KLaO2 in R-3m was studied in r²SCAN+rVV10, where its bulk modulus equals 74 GPa.
Sm3Pt7Sb4 in C2/m, #12 was studied in r2SCAN, where its bulk modulus equals 134 GPa.
Within PBE, PrAlSi in I41md is found to have a bulk modulus of 83 GPa.
Tl2Ti(BO3)2 in R-3, #148 (nonmagnetic calculation) was studied in r²SCAN+rVV10, where its bulk modulus equals 37 GPa.